Calculated properties

| crystal | space group | case | functional | result |
|---|---|---|---|---|
| ZrHf3Mg3 | P63/m | neutral Zr_{i}, 28-atom simulation cell, with respect to the elemental phases | DFT (PBEsol) | defect formation energy 2.59 eV |
| Sc2Te3 | R-3 | (11-20) surface, 14.1 Å film | optB86b-vdW | ionization potential 5.54 eV |